Crystal, Symmetry, System, Method, Λ_median of heat-carrying phonons [nm], Median group velocity v_g of the heat carriers [km/s], Median phonon lifetime (heat-carrying modes) [ps]
kesterite SnBeCu2Se4, -, at 300 K, r2SCAN, 110, 2.2, 41
hexagonal NiTlF3, -, at 300 K, r2SCAN+U, 17, 1.7, 9.7
podlesnoite (BaCa2C2O6F2), -, at 600 K, r2SCAN, 4.6, 2.7, 1.8
Sr3Te2Se, Immm, at 600 K, r2SCAN+rVV10, 15, 1.9, 7.3
LiNbO3-type manganese metastannate, -, at 600 K, r2SCAN+U, 34, 3.4, 8.0
tetragonal Sn2PtRuNb2, I-42d, at 300 K, r2SCAN, 100, 2.5, 35
orthorhombic TbPS, Pnma, at 600 K, r2SCAN, 15, 2.5, 6.1
monoclinic Fe2BaSe3, Pm, at 300 K, r2SCAN+rVV10, 1.9, 1.2, 1.7
triclinic MnMgF5, P-1, at 300 K, r2SCAN+U, 6.5, 2.9, 2.2
monoclinic vanadium tetrafluoride, P21/c, at 300 K, r2SCAN+U+rVV10, 3.1, 2.5, 1.3
Cr2(PO4)I, P21/c, at 600 K, r2SCAN+U, 2.4, 2.0, 1.7
Sn2TeAt2, R-3m, at 300 K, r2SCAN+rVV10, 16, 1.3, 14
rhombohedral PaOI2, R3m, at 300 K, r2SCAN+rVV10, 27, 1.9, 14
orthorhombic BeZnTe2, Pmn21, at 300 K, r2SCAN+rVV10, 320, 2.2, 120
SrGe3S4, Pm, at 600 K, r2SCAN, 3.8, 1.9, 2.1
orthorhombic tellurium trioxide, Pnna, at 600 K, r2SCAN, 45, 2.9, 15
spinel zirconium(IV) nitride, -, at 300 K, r2SCAN, 65, 3.9, 19
Chevrel-phase Mo3S4, -, at 300 K, r2SCAN, 47, 2.6, 16
monoclinic Al7BN8, Cm, at 300 K, r2SCAN, 130, 6.2, 17
cubic PtCr3, Pm-3n, at 300 K, r2SCAN, 48, 2.4, 20
MgFe2SnO6, R3, at 600 K, r2SCAN+U, 30, 3.8, 6.5
rhombohedral strontium nitride iodide, R-3m, at 300 K, r2SCAN+rVV10, 15, 2.1, 7.2
monoclinic ordered AgGaTe1.5S0.5, C2, at 300 K, r2SCAN+rVV10, 11, 1.5, 7.1
germanium-I, -, at 300 K, r2SCAN, 290, 2.8, 99